| Formula | Symmetry | Method | Density of states within about 0.2 eV of the Fermi level [states/eV per atom] | Spin polarisation near the Fermi level [%] | Shear modulus (Hill average) [GPa] | Young's modulus (Hill average) [GPa] | Elastic constant C11 [GPa] | Elastic constant C12 [GPa] |
|---|---|---|---|---|---|---|---|---|
| Mn-Ag-Al compound Mn2AgAl3 | P4/mmm, #123 | PBEsol | 0.494 | -26.30 | 59.81 | 155.5 | 271.5 | 50.81 |